Simulation summary

Q: What does rMS-RPBEl give for FeMo₂Mn₂ [P4/m] (1/1 superlattice)?
A: The density of states within about 0.4 eV of the Fermi level is 0.883 states/eV per atom, the spin polarisation near the Fermi level is 27.22 % and the largest spin moment on one atom is 2.787 μB.

Task: estimate the vdW-DF3-opt1 result for SnHf₂ [I4/mmm].
Answer: density of states within about 0.4 eV of the Fermi level 0.639 states/eV per atom